Simulation summary

Task: estimate the DFT (r2SCAN) result for the (110) surface plane of CN4Nb4Ta [I4mm] (d_slab = 6.6 Å).
Answer: specific surface energy 1.58 J m⁻²

Task: estimate the DFT (r2SCAN) result for the (11-20) surface plane of CaHgSn [P6_3mc] (d_slab = 9.6 Å).
Answer: specific surface energy 0.75 J m⁻²

Task: estimate the WC result for the (001) surface of Ti5Mo [P-1] (13.2 Å film) (remark: doubtful: it includes the strain energy of another functional's geometry).
Answer: specific surface energy 2.06 J m⁻²

Task: estimate the DFT (LDA) result for the (100) surface plane of GeO4Sn [Pmmm] (d_slab = 7.6 Å) (remark: doubtful: it includes the strain energy of another functional's geometry).
Answer: specific surface energy 2.12 J m⁻²

Q: What does rMS-RPBEl give for the (110) surface plane of C54 Si2Ti (d_slab = 8.2 Å) (remark: doubtful: it includes the strain energy of another functional's geometry)?
A: The specific surface energy is 2.25 J m⁻².

Q: What does SevenNet-0 (machine-learned potential) give for the (001) surface of HfFeGe [I4/mmm] (13.1 Å film)?
A: The specific surface energy is 1.40 J m⁻².

Q: What does DFT (r2SCAN) give for the (100) surface plane of CaLa2Ni2 [Cmmm] (d_slab = 8.3 Å)?
A: The specific surface energy is 0.75 J m⁻².

Q: What does DFT-PBEsol give for the (10-10) surface plane of Au6Ca2Sb [P-3m1] (d_slab = 11.0 Å)?
A: The specific surface energy is 0.92 J m⁻².

Task: estimate the hybrid DFT (HSE06) result for the (001) surface plane of Se4Ti5 [I4/m] (d_slab = 5.1 Å) (remark: doubtful: it includes the strain energy of another functional's geometry).
Answer: specific surface energy 1.19 J m⁻²

Q: What does PET-OMat-S (machine-learned potential) give for the (100) surface plane of InPt2U2 [P4/mbm] (d_slab = 3.8 Å) (remark: not the ground state)?
A: The specific surface energy is 1.34 J m⁻².

Task: estimate the DFT (r2SCAN) result for the (110) surface plane of Pt2ScY [Fm-3m] (d_slab = 4.8 Å).
Answer: specific surface energy 1.05 J m⁻²

Task: estimate the DFT (LDA) result for the (100) surface plane of Cu2InSn [Pmmn] (d_slab = 8.2 Å) (remark: doubtful: it includes the strain energy of another functional's geometry).
Answer: specific surface energy 1.31 J m⁻²

Q: What does PET-MAD-S 1.6 (machine-learned potential) give for the (101) surface plane of I4SeTl2 [I4/mmm] (d_slab = 11.7 Å)?
A: The specific surface energy is 0.08 J m⁻².

Q: What does DFT-PBEsol give for the (11-20) surface plane of As2HfMg [R-3m] (d_slab = 7.6 Å)?
A: The specific surface energy is 1.10 J m⁻².

Task: estimate the r2SCAN+SOC result for the (110) surface plane of Ag8Sc [I4/mmm] (d_slab = 12.2 Å).
Answer: specific surface energy 0.93 J m⁻²

Task: estimate the PET-OMat-S (machine-learned potential) result for the (0001) surface plane of NiPd3 [P6_3/mmc] (d_slab = 8.8 Å).
Answer: specific surface energy 1.33 J m⁻²